DFT results

| Formula | Method | Remark | 0 K thermochemical threshold energy [eV] |
|---|---|---|---|
| process WOF₄(g) + e⁻ → WF₄(g) + O⁺(g) + 2e⁻ | CCSD(T)//ωB97X-D3(BJ) | not checked against measurements | 20.63 |
| gas-phase negative ion formation via e⁻ + InF₂Br → InFBr⁻ + F | PBE0-D3(BJ)//ωB97X-D3(BJ) | not checked against measurements | 1.09 |
| gas-phase dissociative ionization e⁻ + GaMe3 → GaMe2 + CH3⁺ + 2 e⁻ | r²SCAN-D4//ωB97X-D3(BJ) | not checked against measurements | 13.13 |
| dissociative electron attachment to gas-phase AlH(CF₃) yielding H⁻ and Al(CF₃) | CCSD(T)//ωB97X-D3(BJ) | not checked against measurements | 1.10 |